LaBiCu2O2S2 (space group P4mm, no. 99) by r²SCAN -> √⟨u_c²⟩ of La at 298 K 0.088 Å, u_rms,⊥c(La, 298 K) 0.073 Å, √⟨u_c²⟩ of Bi at 298 K 0.082 Å, u_rms,⊥c(Bi, 298 K) 0.086 Å, √⟨u_c²⟩ of Cu at 298 K 0.144 Å, u_rms,⊥c(Cu, 298 K) 0.172 Å
YNi2Al3 (space group P6/mmm) by r²SCAN -> √⟨u_c²⟩ of Y at 298 K 0.085 Å, u_rms,⊥c(Y, 298 K) 0.070 Å, √⟨u_c²⟩ of Ni at 298 K 0.069 Å, u_rms,⊥c(Ni, 298 K) 0.076 Å, √⟨u_c²⟩ of Al at 298 K 0.070 Å, u_rms,⊥c(Al, 298 K) 0.077 Å
CsYCdSe3 (space group Cmcm) by r²SCAN+rVV10 -> rms displacement of Cd along the a axis at 298 K 0.112 Å, √⟨u_b²⟩ of Cd at 298 K 0.143 Å, √⟨u_c²⟩ of Cd at 298 K 0.103 Å, rms displacement of Se along the a axis at 298 K 0.105 Å, √⟨u_b²⟩ of Se at 298 K 0.116 Å, √⟨u_c²⟩ of Se at 298 K 0.105 Å
Na3NiH5 (space group Cmcm, no. 63) by r²SCAN -> rms displacement of H along the a axis at 298 K 0.213 Å, √⟨u_b²⟩ of H at 298 K 0.253 Å, √⟨u_c²⟩ of H at 298 K 0.200 Å
Sr7CaRh2O12 (space group R32, no. 155) by r²SCAN -> √⟨u_c²⟩ of O at 298 K 0.078 Å, u_rms,⊥c(O, 298 K) 0.086 Å
CoPt8 (space group I4/mmm, no. 139) by r²SCAN -> √⟨u_c²⟩ of Co at 298 K 0.076 Å, u_rms,⊥c(Co, 298 K) 0.077 Å, √⟨u_c²⟩ of Pt at 298 K 0.064 Å, u_rms,⊥c(Pt, 298 K) 0.065 Å
parawollastonite (CaSiO3) by r²SCAN -> rms displacement of Ca along the a axis at 298 K 0.081 Å, √⟨u_b²⟩ of Ca at 298 K 0.077 Å, √⟨u_c²⟩ of Ca at 298 K 0.083 Å, rms displacement of Si along the a axis at 298 K 0.070 Å, √⟨u_b²⟩ of Si at 298 K 0.064 Å, √⟨u_c²⟩ of Si at 298 K 0.069 Å
SmScO3 (space group Pnma, no. 62) by r²SCAN -> rms displacement of O along the a axis at 298 K 0.077 Å, √⟨u_b²⟩ of O at 298 K 0.085 Å, √⟨u_c²⟩ of O at 298 K 0.079 Å